Computed values

Y₁₆Al₁₅VO₄₈ (P-1) by r2SCAN0 => density 5.45 g/cm³, energy above competing phases 3 meV/atom
Zr₆Tl₂O (Fm-3m) by r2SCAN => density 8.85 g/cm³, energy above competing phases 62 meV/atom, cohesive energy 5.30 eV/atom
Li4MgHg (P-3m1) by r2SCAN => density 3.85 g/cm³, energy above competing phases 11 meV/atom, cohesive energy 1.61 eV/atom, states at Fermi level 0.43 per eV per atom
AgZn₂AlSe₄ (I-42m) by r2SCAN+rVV10 => density 5.17 g/cm³, energy above competing phases 10 meV/atom, cohesive energy 3.40 eV/atom
Ba₂₄Ge₇WO₄₀ (I-4m2) by r2SCANh => density 6.14 g/cm³, energy above competing phases 40 meV/atom
Zr₇In₃N₂ (Cmmm) by PBEsol => density 7.56 g/cm³, energy above competing phases 50 meV/atom, states at Fermi level 0.61 per eV per atom
ZnZr₆N₄ (Cmcm) by revTPSS => density 7.12 g/cm³, states at Fermi level 0.37 per eV per atom
WCr₂ (Fd-3m) by r2SCAN => density 12.35 g/cm³, energy above competing phases 268 meV/atom, cohesive energy 4.71 eV/atom, states at Fermi level 1.34 per eV per atom